First-principles data

Q: What does PBEsol give for neutral Va_Sr in Sr2Zr2Sb2OF2 (No. 139) (36-atom cell)?
A: The average DOS within approximately ±0.4 eV of the Fermi level is 0.305 states/eV per atom.

Task: estimate the HSE06 result for the (110) surface of Hf5Zn (P4/mmm) (4.4 Å film).
Answer: average DOS within approximately ±0.2 eV of the Fermi level 1.018 states/eV per atom

Q: What does N12 give for TaFeAs (No. 62)?
A: The average DOS within approximately ±0.4 eV of the Fermi level is 0.572 states/eV per atom.

Q: What does PBEsol+DMFT give for ordered CoGa0.75Al0.25 (No. 123)?
A: The theoretical energy band gap is 0.0 eV.

Task: estimate the PBEsol result for SrAcO2I (No. 107).
Answer: bulk modulus B 35 GPa

Q: What does r²SCAN give for the (100) surface of Sc2Pt2Ga (No. 71) (6.3 Å film)?
A: The average nearest-neighbor distance ⟨dNN⟩ is 2.606 Å, the slab thickness between the outermost nuclei is 4.287 Å and the minimum nearest-neighbour distance is 2.521 Å.

Task: estimate the HSE06 result for the (100) surface of BaMg2Ga6 (No. 71) (8.6 Å film) (remark: doubtful: it includes the strain energy of another functional's geometry).
Answer: surface energy 0.8 J/m²

Q: What does PBEsol give for the (11-20) surface of Ta2WN3 (No. 187) (7.3 Å film)?
A: The surface energy is 2.8 J/m².

Q: What does r²SCAN give for the (11-20) surface of Ga3N2P (P3m1) (5.1 Å film)?
A: The VBM depth below vacuum is 5.4 eV.

Q: What does PBEsol give for the (100) surface of Na2MgSnSe4 (I-4) (6.9 Å film)?
A: The theoretical energy band gap is 1.8 eV.

Q: What does PBEsol give for ZrNbTa2Ge2 (P4mm)?
A: The mean atomic volume is 18 Å³ per atom.

Q: What does BEEF-vdW give for the (101) surface of Zr3NbPd2 (No. 123) (12.7 Å film)?
A: The average DOS within approximately ±0.2 eV of the Fermi level is 1.220 states/eV per atom.

Q: What does r²SCAN give for Au_Ag in La4Pt3Ag (No. 25) (1 in 4)?
A: The energy of substitution is -1.3 eV.

Q: What does PBEsol give for neutral Va_Fr in FrCdCl3 (No. 221) (40-atom cell, from the pure elements)?
A: The E_form is 5.3 eV.

Q: What does r²SCAN+D3(BJ) give for the (010) surface of calcium zirconate (No. 63) (5.2 Å film)?
A: The CBM depth below vacuum is 1.1 eV.

Task: estimate the BEEF-vdW result for La_Eu in europium hydride chloride (No. 129) (1 in 8) (remark: doubtful: it includes the strain energy of another functional's geometry).
Answer: energy of substitution 1.1 eV